Calculated properties

Crystal & Case & Functional & Remark & Result \\
\hline
low-cristobalite SiO2(101) with surface fluorine at an areal density of 4.9 nm⁻² & surface F atom (bonded to Si, and to Zr of the adsorbate; level with the adsorbate-free surface's top heavy atom) beside intact adsorbed ZrCl4, surface concentration Γ = 0.61 nm⁻² & r²SCAN on r²SCAN+rVV10 geometries & - & ground-state QTAIM charge of F -0.85 e; Bader charge of F with the core hole (hole charge included) -0.04 e \\
(-111)-oriented monoclinic HfO2 after surface hydroxylation (2.3 × 10¹⁴ terminal and 2.3 × 10¹⁴ bridging OH groups/cm²) & F atom (bonded to C; F-C 1.36 Å; one of 4 alike) of intact adsorbed hexafluorobutadiene, surface concentration Γ = 0.76 nm⁻² & r²SCAN on r²SCAN+rVV10 geometries & a bond of the surface opens & ground-state QTAIM charge of F -0.63 e; Bader charge of F with the core hole (hole charge included) 0.07 e; increase in the adsorbate's Bader electron population with the core hole (an overestimate of the charge transfer) 0.19; range (max − min) of F 1s shifts over like atoms in the initial-state approximation 0.82 eV \\
am-Al2O3 with a surface OH concentration of 7.2 per nm² & F atom (bonded to Mo; accepting an H bond from O; F-Mo 1.95 Å) of intact adsorbed MoF6, surface concentration Γ = 0.90 nm⁻² & r²SCAN on r²SCAN+rVV10 geometries & one small patch, and a learned potential made the glass; the surface is metastable, as it has a lower form; includes a rearrangement of the slab; at best metastable, as a reacted form is lower; a bond of the surface opens & ground-state QTAIM charge of F -0.66 e; Bader charge of F with the core hole (hole charge included) 0.00 e; increase in the adsorbate's Bader electron population with the core hole (an overestimate of the charge transfer) 0.17 \\